Compound; Space group; Case; Functional; Remark; Result; measured
monoclinic sodium silicide NaSi; C2/c; (001) biaxial strain, ε = +1.6%; PBEsol; -; "harmonic mean of the directional hole effective masses 0.711 m_e; elastic strain energy 0.336 meV atom⁻¹; ⟨σ∥⟩ (tension positive) 0.358 GPa"; -
orthorhombic ordered Ti0.75Zr0.25O2; Pmm2; keeping the Hf3ZrO8 lattice; r2SCAN+rVV10; doubtful; harmonic mean of the directional hole effective masses 1.543 m_e; -
cubic magnesium chromium oxide MgCr2O4; Fd-3m; uniaxial strain ε = -2.4% along [111]; SCAN; not the ground state; "harmonic mean of the directional hole effective masses 2.945 m_e; maximum local spin moment 2.863 μB; elastic strain energy 5.068 meV atom⁻¹; stress along the uniaxial loading direction (positive for tension) -6.622 GPa"; unstrained MgCr2O4 (Fd-3m): ordered moment = 2.63 μB (for Cr, 4.2 K)
orthorhombic ordered In0.5Al0.5N; Pmn21; -; PBE; -; harmonic mean of the directional hole effective masses 0.409 m_e; -
LaScAl2O6; P-3m1; -; revPBE; -; harmonic mean of the directional hole effective masses 1.701 m_e; -
rhombohedral magnesium calcium mercury oxide Mg2CaHgO4; R3m; external pressure of 10 GPa; PBE+D3(BJ); doubtful; harmonic mean of the directional hole effective masses 1.516 m_e; -
tetragonal Li3PO4; I4/mmm; -; r²SCAN; -; harmonic mean of the directional hole effective masses 1.429 m_e; -
monoclinic ordered CdS0.5Se0.5; Cm; -; GLLB-SC; -; harmonic mean of the directional hole effective masses 0.395 m_e; -
orthorhombic Si2GeO6; C222; (001) biaxial strain, ε = -1%; LDA; doubtful; harmonic mean of the directional hole effective masses 2.535 m_e; -
wurtzite BN; -; uniaxial strain ε = +1.5% along [0001]; non-SCC DFTB (tight binding); -; "harmonic mean of the directional hole effective masses 0.809 m_e; elastic strain energy 2.905 meV atom⁻¹; stress along the uniaxial loading direction (positive for tension) 9.409 GPa"; -
tetragonal calcium barium zirconium oxide CaBaZr2O6; P4mm; -; PBE; doubtful; harmonic mean of the directional hole effective masses 1.808 m_e; -
TaNbO5; Pmm2; +1% biaxial strain in the (001) plane; PBE; -; "harmonic mean of the directional hole effective masses 1.995 m_e; elastic strain energy 2.646 meV atom⁻¹; ⟨σ∥⟩ (tension positive) 3.624 GPa"; -
ScNbO4; Pmn21; on the lattice of YNbO4; PBE+rVV10L; doubtful; harmonic mean of the directional hole effective masses 2.308 m_e; -
tetragonal scandium indium aluminum nitride Sc2InAlN4; I-4m2; -; PBEsol; -; harmonic mean of the directional hole effective masses 0.662 m_e; -
orthorhombic CdZn3SeTe3; Pmm2; -; PBEsol; -; "harmonic mean of the directional hole effective masses 0.171 m_e; arithmetic mean of the Voigt and Reuss shear moduli 21.67 GPa; polycrystalline Young's modulus (Hill) 56.94 GPa; Poisson's ratio (Voigt–Reuss–Hill average) 0.314; longitudinal wave velocity of the polycrystalline aggregate 3.736 km/s"; -
rhombohedral CsKH6SnO6; R3; (0001) biaxial strain, ε = +1%; GLLB-SC; doubtful; harmonic mean of the directional hole effective masses 3.557 m_e; -
rhombohedral indium gallium zinc oxide InGaZnO4; R3m; (0001) biaxial strain, ε = +1.6%; PBE+D3; doubtful; harmonic mean of the directional hole effective masses 1.004 m_e; -
orthorhombic Al3P2As; Pmm2; +1.2% shear, axes [001] and [100]; LDA; -; harmonic mean of the directional hole effective masses 0.304 m_e; -
tetragonal lanthanum scandium aluminum oxide La2ScAlO6; P4/mmm; external pressure of 4 GPa; mBJ; doubtful; harmonic mean of the directional hole effective masses 0.854 m_e; -
monoclinic scandium aluminum oxide ScAlO3; C2/c; -; TPSS; -; harmonic mean of the directional hole effective masses 0.914 m_e; -
cubic Rb2AgSbCl6; Fm-3m; -; rSCAN; -; harmonic mean of the directional hole effective masses 0.390 m_e; -
InGa5Al2Te8; P3m1; -; r2SCAN+D3(BJ); -; harmonic mean of the directional hole effective masses 0.249 m_e; -
orthorhombic P2Se5; Fdd2; (100) biaxial strain, ε = -2.4%; PBE+rVV10L; -; harmonic mean of the directional hole effective masses 0.758 m_e; -
monoclinic ordered SnS1.75Se0.25; Cm; -; LDA; -; harmonic mean of the directional hole effective masses 0.546 m_e; -
cubic lanthanum zirconium oxide La2Zr2O7; Fd-3m; uniaxial strain ε = +1.5% along [001]; r²SCAN; doubtful; harmonic mean of the directional hole effective masses 0.829 m_e; -
orthorhombic ordered Hf0.25Ti0.75O2; Immm; -; PBE; -; harmonic mean of the directional hole effective masses 2.769 m_e; -
tetragonal strontium aluminum hafnium oxide SrAl2HfO6; P4/mmm; external pressure of 3 GPa; PBEsol; -; harmonic mean of the directional hole effective masses 0.822 m_e; -
InNbO4; Cmmm; +2% biaxial strain in the (001) plane; PBEsol; -; "harmonic mean of the directional hole effective masses 1.972 m_e; elastic strain energy 8.740 meV atom⁻¹; ⟨σ∥⟩ (tension positive) 5.869 GPa"; -
VReTe4; -; sheet; r²SCAN; -; harmonic mean of the directional hole effective masses 1.048 m_e; -
orthorhombic ordered Ge0.25Si0.75O2; Immm; -; r²SCAN; -; harmonic mean of the directional hole effective masses 1.317 m_e; -
ZnO; F-43m; -1.5% biaxial strain in the (111) plane; r²SCAN; -; "harmonic mean of the directional hole effective masses 0.547 m_e; elastic strain energy 4.516 meV atom⁻¹; ⟨σ∥⟩ (tension positive) -3.832 GPa"; unstrained ZnO (wurtzite, P63mc): hole mass = 0.59 m_e (single value)
trigonal cadmium zinc sulfide CdZn2S3; P3m1; under biaxial strain of +1.6% in the (0001) plane, other dimensions fixed; PBEsol; -; "harmonic mean of the directional hole effective masses 0.434 m_e; elastic strain energy 4.569 meV atom⁻¹; ⟨σ∥⟩ (tension positive) 2.381 GPa"; -